Calculated properties

Task: estimate the SevenNet-0 (machine-learned potential) result for a neutral native Sn interstitial in NbSnS<sub>4</sub> in P2/m (vs. pure elements, 24 atoms/cell) (remark: doubtful: it includes the strain energy of another functional's geometry).
Answer: E<sub>f</sub> 0.73 eV

Q: What does GGA-PBE give for Sb on the Si site (next to 1 Pd, 5 Pt and 2 Si) in Pt<sub>3</sub>PdGeSi<sub>3</sub> in Pm (1/12 substitution) (remark: doubtful: it includes the strain energy of another functional's geometry)?
A: The substitution energy E<sub>sub</sub> is 1.27 eV.